First-principles data

interstitial chlorine in amorphous indium gallium oxide (In:Ga = 3:1), at a site where it rests at charge -1 as a chloride ion, with Cl bonded to In at 2.54 Å, In at 2.60 Å, In at 2.90 Å, Fermi level at the conduction band minimum, against ½Cl2 / DFT-r2SCAN (remark: a learned potential made the glass; not checked against measurements; one site in one model) / formation energy (charge -1): 0.11 eV
interstitial F in amorphous Ga-Zn oxide (Ga:Zn = 2:1), at a site where it rests at charge -1 as a fluoride ion, with F bonded to Ga at 1.93 Å, Ga at 1.99 Å, Fermi level at the conduction band minimum, against ½F2 / DD-PBE0 (remark: a learned potential made the glass; not checked against measurements; one site in one model) / formation energy (charge -1): -4.10 eV
interstitial hydrogen in amorphous indium gallium zinc oxide (In:Ga:Zn = 1:1:4), mean over sites, Fermi level at the conduction band minimum, against ½H2 / DFT-r2SCAN (remark: a learned potential made the glass; not checked against measurements) / formation energy (charge +1): -0.84 eV / formation energy (charge -1, counting only the hydride at -1): 1.13 eV
CH2CHN* on Al/Ni-terminated NiAl(110) / r2SCAN+rVV10//rev-vdW-DF2 (remark: the same calculation in rev-vdW-DF2 missed its lab check) / formation energy (against CH4(g), NH3(g) and H2(g)): 2.52 eV
Hf(N(CH3)2)2Cp adsorbed on Si-terminated HfSi(210) (axes b < c < a) / r2SCAN+rVV10//rev-vdW-DF2 (remark: the same calculation in rev-vdW-DF2 missed its lab check) / formation energy (against Hf(s), CH4(g), NH3(g) and H2(g)): 5.77 eV
Si(CH3)2(OH) on Ru(0001) / optB88-vdW//rev-vdW-DF2 (remark: the same calculation in rev-vdW-DF2 missed its lab check) / formation energy (against CH4(g), SiH4(g), H2O(g) and H2(g)): -1.86 eV
CH2C(C)NH2 adsorbed on Co(0001) / optB88-vdW//rev-vdW-DF2 (remark: the same calculation in rev-vdW-DF2 missed its lab check) / formation energy (against CH4(g), NH3(g) and H2(g)): 3.27 eV
SiCH3 on Si-terminated C54-TiSi2(111) / optB88-vdW//rev-vdW-DF2 (remark: the same calculation in rev-vdW-DF2 missed its lab check) / formation energy (against CH4(g), SiH4(g) and H2(g)): 0.15 eV